Computed values

w-BN [P63mc], +1.6% biaxial strain in the (11-20) plane, other dimensions held | GLLB-SC | direction-averaged hole mass mh (harmonic mean): 0.834 m_e
zinc-blende GaN [F-43m] | GGA-PBEsol | direction-averaged hole mass mh (harmonic mean): 0.353 m_e [observed: GaN (zincblende, wurtzite): hole mass 0.6 m_e (300 K)]
ordered Hf0.25Zr0.75O2 [Cmmm] | GGA-PBEsol (remark: doubtful) | direction-averaged hole mass mh (harmonic mean): 0.704 m_e
MgZn3O4 [P3m1], +0.8% biaxial strain in the (0001) plane | GLLB-SC | direction-averaged hole mass mh (harmonic mean): 0.923 m_e
MgZn4O5 [R3m], +1.5% biaxial strain in the (0001) plane | DFT-LDA | direction-averaged hole mass mh (harmonic mean): 0.476 m_e
ordered In0.5GaAl0.5O3 [R3] | GGA-PBE (remark: doubtful) | direction-averaged hole mass mh (harmonic mean): 1.512 m_e
ordered In0.25Ga0.75Se [Cm], -0.8% biaxial strain in the (100) plane | optB88-vdW | direction-averaged hole mass mh (harmonic mean): 0.225 m_e
MoSSe [P-6m2], +1.2% biaxial strain in the (0001) plane | GFN1-xTB (tight binding) (remark: doubtful: it relaxed to a cell whose proportions differ from the given one's by over 8%) | direction-averaged hole mass mh (harmonic mean): 1.420 m_e | strain energy per atom: 2.852 meV per atom | average of the two in-plane principal stresses (tension taken as positive): 1.965 GPa
K2CuBiBr6 [Fm-3m], at 4 GPa | GGA-PBE | direction-averaged hole mass mh (harmonic mean): 0.328 m_e
wurtzite AlP | GGA-PBEsol | direction-averaged hole mass mh (harmonic mean): 0.446 m_e | G_VRH: 44.30 GPa | Hill Young's modulus EH: 113.6 GPa | stiffness matrix element C11: 152.1 GPa | stiffness matrix element C12: 60.94 GPa
ordered Mg0.25Zn0.75S0.5Se0.5 [P3m1], +3% uniaxial strain along [1-100], other dimensions held | GGA-PBEsol | direction-averaged hole mass mh (harmonic mean): 0.403 m_e | strain energy per atom: 5.590 meV per atom | applied uniaxial stress (σ > 0 for tension): 2.879 GPa
ordered GeS0.25Se0.5Te0.25 [Pm], +1.5% uniaxial strain along [001] | DFT-LDA (remark: doubtful) | direction-averaged hole mass mh (harmonic mean): 0.484 m_e
ScPb2TaO6 [P4/mmm], started as P4/mmm | GGA-PBEsol (remark: doubtful) | direction-averaged hole mass mh (harmonic mean): 0.476 m_e
Sc2AlLaO6 [P-3m1] | GGA-PBEsol | direction-averaged hole mass mh (harmonic mean): 1.245 m_e
Ga2InN3 [Cm] | GLLB-SC | direction-averaged hole mass mh (harmonic mean): 0.308 m_e
TiPbO3, nanosheet | PBEsol+U (remark: doubtful) | direction-averaged hole mass mh (harmonic mean): 1.679 m_e
Ge2Sc2Te5 [P-3m1] | DFT-LDA | direction-averaged hole mass mh (harmonic mean): 0.810 m_e | G_VRH: 24.94 GPa | Hill Young's modulus EH: 62.08 GPa | stiffness matrix element C11: 88.79 GPa | stiffness matrix element C12: 21.98 GPa
GeSi2 [P3m1], +1% uniaxial strain along [0001] | DFT-LDA | direction-averaged hole mass mh (harmonic mean): 0.181 m_e | strain energy per atom: 1.124 meV per atom | applied uniaxial stress (σ > 0 for tension): 1.775 GPa
ZrSiC2 [P63mc], -2.25% uniaxial strain along [0001], other dimensions held | optB88-vdW | direction-averaged hole mass mh (harmonic mean): 0.689 m_e
ordered Ba0.5Sr0.5HfO3 [P4/mmm], +2% uniaxial strain along [110] | GGA-PBEsol | direction-averaged hole mass mh (harmonic mean): 1.216 m_e | strain energy per atom: 4.376 meV per atom | applied uniaxial stress (σ > 0 for tension): 4.994 GPa
moissanite-6H (SiC), -0.5% uniaxial strain along [11-20] | GLLB-SC | direction-averaged hole mass mh (harmonic mean): 0.581 m_e [observed: unstrained SiC (6H, P63mc): hole mass 1 m_e]
ZnSnO2 [P21/m] | PBE+D3(BJ) | direction-averaged hole mass mh (harmonic mean): 1.385 m_e
GeZrO4 [R-3m], on the lattice of HfZrO4 | r²SCAN | direction-averaged hole mass mh (harmonic mean): 1.459 m_e
ordered Ge1.5Si1.5N4 [Pm], -0.5% biaxial strain in the (100) plane | DFT-LDA | direction-averaged hole mass mh (harmonic mean): 1.290 m_e
ZrSi3O8 [Fmm2], -1.5% biaxial strain in the (100) plane | GLLB-SC (remark: doubtful) | direction-averaged hole mass mh (harmonic mean): 2.672 m_e
rhombohedral AlLaO3, +3% biaxial strain in the (11-20) plane | DFT-LDA | direction-averaged hole mass mh (harmonic mean): 1.318 m_e | strain energy per atom: 22.35 meV per atom | average of the two in-plane principal stresses (tension taken as positive): 11.56 GPa
VLiCs2S4 [Fddd] | GGA-PBEsol | direction-averaged hole mass mh (harmonic mean): 2.058 m_e
Zr2Al2O7 [C2/m] | GGA-PBEsol | direction-averaged hole mass mh (harmonic mean): 1.618 m_e
ordered W0.25Mo0.75Te2 [Pmm2] | r2SCAN+rVV10 (remark: doubtful: two programs disagree under rev-vdW-DF2) | direction-averaged hole mass mh (harmonic mean): 1.361 m_e
MoIn2O6 [P42/mnm] | GGA-PBE | direction-averaged hole mass mh (harmonic mean): 2.078 m_e | G_VRH: 66.53 GPa | Hill Young's modulus EH: 175.5 GPa | stiffness matrix element C11: 199.2 GPa | stiffness matrix element C12: 142.5 GPa
ZrSnSi2O8 [Pm] | GGA-PBEsol | direction-averaged hole mass mh (harmonic mean): 1.731 m_e
CuNaS [P4/nmm], +2% biaxial strain in the (001) plane | WC | direction-averaged hole mass mh (harmonic mean): 0.267 m_e